We ran DD-PBE0 on HSE06 geometries on a complex of a substitutional sulfur dopant and a substitutional tin dopant in diamond cubic silicon (charge +1, spin 1/2, about C3v symmetry) (remark: probably depends on the cell's size) and found that its net spin on all the S atoms is 0.05 electrons, its net spin on all the Si atoms is 0.89 electrons and its net spin on all the Sn atoms is 0.06 electrons.

When the reaction N2H4* → NH2NH* + H* on Ir(211) precovered with 1.6 acac per nm² (1.82 nm² cell, acac: acetylacetonate) is calculated with optB88-vdW//rev-vdW-DF2 (remark: the same calculation in rev-vdW-DF2 missed its lab check on clean surfaces' barriers; the layer has a lower arrangement that the search missed; the layer rearranges into a lower form than its reference; the search may have missed a lower arrangement of the layer; the clean surface's cell may differ in width), the energy of the transition state less that on the clean surface, both relative to the gas is 0.05 eV.

We ran HISS on a complex of indium incorporated on the hafnium sublattice and an interstitial hydrogen atom in baddeleyite-type hafnium oxide (net spin 1 μB at charge -1 and 0 μB at charge -2, in a metastable form at charge -1) (remark: one charge is never the lowest (negative U); the pair isn't bound at some charges; the host also self-traps holes; such barriers missed their lab check, and real ones can be far lower) and found that its classical capture barrier from the configuration-coordinate curves (hole capture at charge -2) is 0.69 eV and its Marcus capture barrier (hole capture at charge -2) is 0.23 eV.

We ran r2SCAN+rVV10 on V_O near the SiO$_{2}$/Si(001) interface, model 3 (0.9 Å into the Si from interface 1, total charge 0, reaction: Si-Si + H2O → Si-OH + H-Si) (remark: one path at one site in one model; the bonds that change differ from those named; the reactants have a lower arrangement; not checked against measurements) and found that its energy of the initial state relative to the neutral site alone and H2O in the gas is -0.30 eV.

We ran HISS on cadmium incorporated on the gallium sublattice in beta-gallium oxide (C2/m) (on the Ga site with 6 O neighbours at a mean 2.00 Å, net spin 1 μB at charge 0 and 0 μB at charge -1) (remark: the host also self-traps holes; such barriers missed their lab check, and real ones can be far lower) and found that its Marcus capture barrier (hole capture at charge -1) is 0.01 eV.

When gaseous InMe2(vinyl) (name: dimethyl(vinyl)indium) is calculated with G0W0@ωB97X-D3(BJ)//ωB97X-D3(BJ) (remark: not checked against measurements), the binding energy of occupied level 2 (counted from the highest, with levels of like energy grouped) is 10.0 eV, the binding energy of occupied level 3 (counted from the highest, with levels of like energy grouped) is 12.6 eV, the binding energy of occupied level 4 (counted from the highest, with levels of like energy grouped) is 13.7 eV, the binding energy of occupied level 5 (counted from the highest, with levels of like energy grouped) is 13.9 eV, the binding energy of occupied level 6 (counted from the highest, with levels of like energy grouped) is 15.4 eV and the binding energy of occupied level 7 (counted from the highest, with levels of like energy grouped) is 18.4 eV.

We ran rev-vdW-DF2//r2SCAN+rVV10 on the reaction N-H* + B(OEt)3 → N-B(OEt)2* + EtOH (first ligand exchange) on (0001)-oriented beta-Si$_{3}$N$_{4}$ with surface concentrations of 6.0 NH$_{2}$/nm2 and 6.0 NH/nm2 (1.50 nm² cell) (remark: r2SCAN+rVV10 missed its lab check on barriers) and found that its activation barrier (from the adsorbed state) is 1.23 eV, its transition-state energy (relative to the separated reactants) is 0.55 eV, its reverse barrier (from the adsorbed products) is 0.90 eV and its overall barrier (largest rise from any state to a later one, desorption included) is 1.23 eV.

When a Zn atom (bonded to 4 O; 2.13 Å from the defect) at an O vacancy holding one H (charge +1; as H on metal; the missing O was bonded to 1 In, 2 Ga and 1 Zn; nearest metals Ga at 2.0 Å, Zn at 2.1 Å, In at 2.3 Å, Ga at 2.4 Å and Ga at 3.4 Å) in amorphous multicomponent oxide with In, Ga and Zn cations in a mole ratio of 2:3:1 is calculated with LAK on r2SCAN geometries (remark: such values missed their lab check; a learned potential made the glass; includes a lasting rearrangement of the glass), the quadrupole coupling C_Q of ⁶⁷Zn is 21.8 MHz.

When an I atom (in H2ISi; bonded to Si; accepting 2 H bonds from O) of reacted SiH2I2 (split into H2ISi (on O) and I (on Ti)) on surface-hydroxylated anatase TiO$_{2}$(001) (4.7 OH_t/nm²) (coverage 0.78 per nm²) is calculated with PBEsol ΔSCF on r2SCAN+rVV10 geometries (remark: its lab check passed, but had no case like this; the real surface's full reconstruction is left out; other products may be lower), the core-level I 3d5/2 binding energy (from the vacuum level of the adsorbate-free surface, calibrated to one measured line) is 625.39 eV.

When a complex of a substitutional carbon dopant and a monovacancy in diamond-cubic germanium (at the measured lattice, charge -2, C3v symmetry, local vibrational mode: the only one, 2-fold degenerate) is calculated with r2SCAN, the share of the mode's kinetic energy (on the defect's C) is 0.93, the share of the mode's kinetic energy (on a Ge 1.98 Å from the defect's C, the highest in share of 3 such) is 0.02, the share of the mode's kinetic energy (on a Ge 1.98 Å from the defect's C, the 2nd highest in share of 3 such) is 0.02 and the share of the mode's kinetic energy (on a Ge 1.98 Å from the defect's C, the 3rd highest in share of 3 such) is 0.02.

When lead incorporated on the gallium sublattice in Ga$_{7}$AlAs$_{8}$ (F$\bar{4}$3m) (an ordered alloy, on the 4a site with 4 As neighbours at a mean 2.46 Å) is calculated with r2SCAN with HSE06 band edges (remark: spin-orbit coupling matters here, and is left out; this method missed its lab check), the transition level above valence band (+1/0) is 1.27 eV and the transition level below conduction band (+1/0) is 0.21 eV.

We ran r2SCAN on Ar at a vacancy trap on the Si sublattice of ruthenium monosilicide (Pm$\bar{3}$m) (Ar next to 8 Ru and 6 Si) (remark: rough, from a coarse k-mesh) and found that its relaxation volume is 10.6 Å³.